{"compound": "Zn3Tl2F8", "space_group": "R-3m", "method": "r2SCAN+rVV10", "total magnetic moment per atom [Bohr magnetons per atom]": 0.00}
{"compound": "SrAu2P4", "space_group": "Fddd", "method": "r²SCAN", "total magnetic moment per atom [Bohr magnetons per atom]": 0.00}
{"compound": "SnGa2Te4", "space_group": "I-4", "method": "r2SCAN+rVV10", "total magnetic moment per atom [Bohr magnetons per atom]": 0.00}
{"compound": "Sb2TeS5", "space_group": "P21/m", "method": "r2SCAN+rVV10", "total magnetic moment per atom [Bohr magnetons per atom]": 0.00}
{"compound": "PtTe7Se32", "space_group": "P1", "method": "r2SCAN+rVV10", "total magnetic moment per atom [Bohr magnetons per atom]": 0.00}
{"compound": "BiLa2Te", "space_group": "I41/amd", "method": "r²SCAN", "total magnetic moment per atom [Bohr magnetons per atom]": 0.00}
{"compound": "Cs2AuZn2", "space_group": "P3m1", "method": "rev-vdW-DF2", "total magnetic moment per atom [Bohr magnetons per atom]": 0.00}
{"compound": "BiPbSe2F", "space_group": "P4/nmm", "method": "r2SCAN+rVV10", "total magnetic moment per atom [Bohr magnetons per atom]": 0.00}